First-principles data

r2SCAN meta-GGA predicts that the (01-18) surface of UHfZr2C4 in R3m has an adsorption energy E_ads of H at the r2SCAN level of -0.68 eV.